Computed values

r2SCAN meta-GGA run on copper (space group #225), Co_Cu + N_i defect complex, supercell with 108 lattice sites finished: Co–N separation in the most stable configuration found = 1.79 Å